Computed values

1. amorphous In-Zn-O with In:Zn = 1:5, O atom (neighbours Zn at 1.91 Å (which has 3 O), Zn at 1.93 Å (4 O), Zn at 2.02 Å (4 O), Zn at 2.03 Å (4 O)), pristine, quenched model 4, 1 eV broadening, energies calibrated against the measured ZnO peak: r²SCAN with a full core hole (remark: such values missed their lab check; a learned potential made the glass) oxygen K-edge XAS onset (0.25 Mb cross-section threshold) 531.96 eV, O K-edge absorption centroid position in the 528–548 eV window 538.75 eV, energy of the 1st of 2 peaks in the oxygen K-edge X-ray absorption spectrum 534.6 eV, O K-edge XAS peak position (peak 2 of 2) 538.3 eV
2. amorphous Ga-Zn-O with Ga:Zn = 1:1, O atom (bonded to 1 Ga and 2 Zn; 3.96 Å from the defect) at an O vacancy holding one H (charge +1; as H on metal; the missing O was bonded to 3 Ga; nearest metals Ga at 1.9 Å, Ga at 2.4 Å, Ga at 2.8 Å, Zn at 2.9 Å and Zn at 3.4 Å): DFT-r2SCAN (remark: such values missed their lab check; a learned potential made the glass) C_Q(¹⁷O) 5.09 MHz, η$_{Q}$ 0.13
3. monoclinic HfO2 [P21/c], S on O's site next to Si on Hf's site, charge +1, spin 1/2, on the O site with 4 Hf at a mean 2.20 Å, about C1 symmetry, nucleus: Si with 4 O at 1.66 to 1.83 Å and 1 S at 2.18 Å, part of the defect, 2.18 Å from the atom with the most spin: DD-PBE0 on HSE06 geometries (remark: this charge is never the stable one) Voronoi spin population of the atom -0.005 electrons
4. one Nb adatom on free-standing 1L 1H-MoS$_{2}$ with one substitutional Re (Re_Mo): HSE06+rVV10 on r²SCAN+rVV10 geometries (remark: not checked against measurements; assumes that the spin changes freely; a lower state that displaces an atom of the sheet isn't counted) penetration barrier through the sheet from the most stable site 2.14 eV
5. the gas-phase ligand exchange Rh(acac)(cod) + SiH(CH3)3 → RhH(cod) + Si(CH3)3(OC(CH3)(CHC(CH3)(O))), acac: acetylacetonate, cod: 1,5-cyclooctadiene: transition-state theory with Eckart tunneling on PW6B95-D3(BJ)//ωB97X-D3(BJ) (remark: not checked against measurements) log₁₀ of the rate coefficient in cm³ molecule⁻¹ s⁻¹ at 100 °C in the high-pressure limit -28.1, log₁₀ of the rate coefficient in cm³ molecule⁻¹ s⁻¹ at 200 °C in the high-pressure limit -25.5, log₁₀ of the rate coefficient in cm³ molecule⁻¹ s⁻¹ at 300 °C in the high-pressure limit -23.8, log₁₀ of the rate coefficient in cm³ molecule⁻¹ s⁻¹ at 400 °C in the high-pressure limit -22.6
6. Ge$_{4}$SeS$_{3}$ [P$\bar{1}$, no. 2], interstitial nickel atom (Ni$_\text{i}$), chemically ordered alloy: r²SCAN+rVV10 Bader charge on Ni for defect charge state q = +1 0.28 e, Bader charge on Ni for defect charge state q = 0 0.15 e, Bader charge on Ni for defect charge state q = -2 0.05 e
7. α-cristobalite SiO$_{2}$(101) surface with 4.9 single silanol groups per nm², O atom (in Cl2H2O2V; bonded to H and V; accepting an H bond from O; one of 2 alike) of the adsorbed product of the step O-VOCl2* + H2O → O-VCl2(OH)2* (earlier: VOCl3 binds at O-H and loses Cl as HCl), adsorbed at a surface density of 0.61 × 10¹⁴ per cm²: r²SCAN ΔSCF on r²SCAN+rVV10 geometries (remark: not checked against measurements; the product may have lower forms) O 1s binding energy shift relative to O bonded to V in gas-phase VOCl$_{3}$ -1.00 eV, O 1s CLS in the initial-state approximation, relative to O bonded to V in isolated VOCl$_{3}$ molecules -0.82 eV, final-state contribution to the O 1s core-level shift relative to O bonded to V in gas-phase VOCl$_{3}$ -0.18 eV
8. fluorine-terminated m-ZrO$_{2}$($\bar{1}$11) with a F surface density of 18.0 nm⁻², ligand transfer F* + Ga(CH3)3 → CH3* + GaF(CH3)2, which hands CH3 to a top Zr atom (originally bonded to 5 F and 3 O), 1.33 nm^2 surface supercell: r²SCAN+rVV10 (remark: not checked against measurements; the starting site has a lower form; the surface is metastable, as it has a lower form) E$_{ads}$ before reaction (negative = bound) -0.57 eV, reaction energy from the separated reactants to the separated products 0.96 eV, reaction energy from the separated reactants to the adsorbed products, before desorption -0.47 eV, energy to desorb the gaseous product 1.43 eV
9. α-Al$_{2}$O$_{3}$, defect pair of a substitutional chlorine impurity at the oxygen site and a substitutional magnesium impurity at the aluminum site (Cl$_\text{O}$–Mg$_\text{Al}$), charge +1, spin 1/2, about C1 symmetry, nucleus: Al with 5 O at 1.77 to 2.02 Å and 1 Cl at 2.26 Å, 2.02 Å from the atom with the most spin: DFT-HSE06 (remark: this charge is never the stable one; the isotropic part lacks core polarization) ²⁷Al principal hyperfine constant A$_{ii}$ (smallest in magnitude) -8.29 MHz, intermediate-magnitude principal value of the ²⁷Al hyperfine tensor -10.5 MHz, largest-magnitude principal component of A(²⁷Al) -10.9 MHz
10. a shorted capacitor of polar (Pca21) ZrO2 (001) between Ti-ended TiN(111) electrodes, 8 cation planes thick, rock-salt TiN strained to fit the film, abrupt single-domain model, polarization counted from cubic fluorite, with 1/2 O removed and 1/2 N added for each outermost cation at its top interface, polarized toward the top interface: r²SCAN+rVV10 (remark: not checked against measurements; a band edge is near the Fermi level in r2SCAN+rVV10, so carriers may spill into the film; electrons in the film probably pin an interface's barrier; a band edge is near the Fermi level in r2SCAN+rVV10, so carriers may spill into the film in the reference capacitor; electrons in the film probably pin an interface's barrier in the reference capacitor) top-contact Schottky barrier for electrons minus that of the stoichiometric contact -0.06 eV
11. clean β-Si$_{3}$N$_{4}$(0001) surface, etch step SF6(g) → F (on 1 Si) + SF5 (on 1 N and 1 Si) (SF6 breaking its S-F bond), supercell cross-section 1.50 nm²: r²SCAN+rVV10 (remark: the surface is metastable, as it has a lower form) E$_{HOMO}$ (slab, before reaction, vs. vacuum) -6.21 eV, lowest unoccupied level of the slab relative to the vacuum level before reaction -3.34 eV, top of the slab's occupied states relative to vacuum at the end of the step, with any evolved gas removed -5.96 eV, E$_{LUMO}$ − E$_{vac}$ of the slab (after the step, any gaseous product desorbed) -4.94 eV
12. monoclinic Ga$_{2}$O$_{3}$, defect pair of a substitutional lithium impurity at the gallium site and a substitutional zirconium impurity at the gallium site (Li$_\text{Ga}$–Zr$_\text{Ga}$), charge -1, on the Ga site with 6 O at 1.94 to 2.07 Å, atom: Zr with 6 O at 1.94 to 2.28 Å, part of the defect: r²SCAN ΔSCF (remark: such values missed their lab check, which had only other elements) Zr 3d BE shift referenced to the zirconium-on-gallium defect with charge +1 -1.10 eV, initial-state Zr 3d binding-energy shift with respect to the Zr_Ga defect with charge +1 -1.15 eV, final-state contribution to the Zr 3d core-level shift relative to Zr on the Ga site in charge state +1 0.05 eV
13. ZnO (wurtzite), Na content 16.7% and B content 16.7% of cation sites, zero stress, one Zn$_{32}$Na$_{8}$B$_{8}$O$_{48}$ special quasirandom structure (SQS), single-domain: DFT-PBEsol (remark: the same calculation in r2SCAN+rVV10 missed its lab check) piezo coefficient d33 13.3 pm/V, piezo coefficient d31 -5.6 pm/V, piezo coefficient d15 -11.6 pm/V, clamped-film piezoelectric coefficient d33,f along c 8.19 pm/V
14. bare Mo(110), band of the rock of CH3 bonded to Si (mixed with the rock of CH3 bonded to Mo and Si; the higher in wavenumber of 2 such; one mode per cell) at the reacting site before the step Cl* + SiMe3* → SiMe3Cl (earlier: SiMe3Cl dissociates at its bond to Cl), 1.1 nm² cell: r²SCAN+rVV10 (remark: not checked against measurements) out-of-plane IR intensity per cell 0.0 km/mol
15. [Cr(C$_{3}$H$_{2}$O$_{4}$)$_{2}$(H$_{2}$O)$_{2}$]⁻(aq), octahedral, quartet, ligand bound by 4 carboxyl O; ligand, in any protonation state: malonate: B3LYP-D4/C-PCM with no outer waters highest vibrational wavenumber in the harmonic approximation 3808 cm^-1
16. Zn at the Σ9 (114)[1-10] symmetric tilt grain boundary in fcc Ir, substituting for Ir, 3.19 solute atoms per nm²: PBEsol + Landauer transport (remark: the same calculation in r2SCAN missed its lab check on pure metals' clean boundaries; a lower structure may exist; may not be converged) impurity-induced excess boundary resistance (resistance × area) 0.090 fΩ m², resistance-area product 0.633 fΩ m², ⟨R⟩, average electron reflection probability 56.6 %, areal Landauer conductance 0.8949 ×10¹⁵ S/m²
17. NH$_{2}$O⁻-induced Si–Si cleavage of SiH(SiH$_{3}$)F-SiH$_{3}$ in water (cluster model for Si), 3 extra explicit H2O, [etchant] = 1 M, associative pathway: LC-ωPBE-D3(BJ)/SMD//B3LYP-D4 (remark: this method missed its lab check) activation free energy at 25 °C (largest rise from the reactants or any earlier minimum) 73.5 kJ/mol, log10 of the per-bond transition state theory rate in s⁻¹ at 25 °C in 1 M etchant -0.1
18. bixbyite In$_{2}$O$_{3}$, substitutional carbon impurity at the oxygen site (C$_\text{O}$), charge +3, spin 1/2, about C1 symmetry, nucleus: In with 5 O at 2.04 to 2.33 Å, 3.8 Å from the atom with the most spin: r²SCAN on HSE06 geometries (remark: this charge is never the stable one) NQCC of ¹¹⁵In 363 MHz, Voronoi spin population of the atom 0.032 electrons
19. amorphous Zr2Al2O7, reaction Zr-O + H2 → Zr-H + H-O of one molecule with one Zr-O bond, at one 2.16 Å bond picked as typical, with the attacked Zr bonded to 6 O, and the leaving O to 1 Al and 2 Zr at angles of 117° and 125° to the bond: rev-vdW-DF2 on r²SCAN+rVV10 geometries (remark: not checked against measurements; a learned potential made the glass; the search is unsure in glasses with a metal) pre-reactive complex energy relative to the separated reactants (free molecule and empty glass) 0.97 eV
20. short-circuited TiB$_{2}$(0001)/Pca2_1-ZrO$_{2}$(001)/TiB$_{2}$(0001) heterostructure with each electrode terminated by its Ti plane, 8-cation-layer monodomain film, abrupt interfaces, AlB$_{2}$-type TiB$_{2}$ electrodes strained to match, cubic fluorite as the polarization reference: r²SCAN+rVV10 (remark: not checked against measurements; the film became distorted at an interface) polarization along the film normal for the mid-film structure at zero electric field, with respect to cubic fluorite 49.9 μC/cm², D at the film center 48.9 μC/cm², mid-film strain along the film normal, referenced to bulk with identical in-plane lattice constants 0.2 %, mean out-of-plane polar cation–anion off-centring in the bulk material 0.29 Å
21. the gas-phase ligand exchange BBr3 + TiCl4 → BBr2Cl + TiBrCl3: r²SCAN-D4//ωB97X-D3(BJ) (remark: not checked against measurements) enthalpy of the singlet transition state for step 1 of 2 relative to the separated reactants at 298 K 36.4 kJ/mol
22. amorphous TeO2, reaction Te-O + NH3 → Te-NH2 + H-O of one molecule with one Te-O bond, at one 2.12 Å bond picked for a low product, with the attacked Te bonded to 4 O, and the leaving O to 2 Te at an angle of 141° to the bond: rev-vdW-DF2 on r²SCAN+rVV10 geometries (remark: the same calculation in r2SCAN+rVV10 missed its lab check on reaction energies; a learned potential made the glass; other bonds change too) overall reaction energy from the free gas molecule and guest-free glass to the product (negative if downhill) -0.26 eV
23. GaN (wurtzite), Ca content 16.7% and Zr content 16.7% of cation sites, (0001) layer biaxially strained by 0%, one Ga$_{32}$Ca$_{8}$Zr$_{8}$N$_{48}$ quasirandom cell, no configurational averaging: r²SCAN+rVV10 average Bader charge of Ga 1.63 e, average Bader charge of Ca 1.45 e, average Bader charge of Zr 2.27 e, average Bader charge of N -1.71 e
24. Si(100)-(2×1), with one OH and one H on each dimer, and every OH on the same side of the row, C atom (in a molecule with no bond to the surface; bonded to 3 H and C) of intact adsorbed HexSH, coverage 0.85 per nm²: r²SCAN+rVV10 (remark: the surface is metastable, as it has a lower form) length of the C–H bond 1.09 Å, C-C bond distance 1.52 Å, height along the surface normal, measured from the adsorbate-free slab's topmost heavy atom 2.7 Å